Simulation summary

Pb6SnS3Se4 (space group P1), neutral lead vacancy defect (site 2 of 6), calculated in a cell of 28 atoms
functional: DFT-PBEsol
average outward breathing displacement of the defect's nearest neighbours: 0.105 Å
maximum host-atom displacement Δr_max: 0.334 Å

B3N2P (space group I-4m2)
functional: DFT (r2SCAN)
unit-cell edge length a: 2.784 Å
unit cell dimension c: 11.87 Å
ρ: 3.301 g/cm3
average distance from each atom to its closest neighbor: 1.675 Å
minimum interatomic distance: 1.635 Å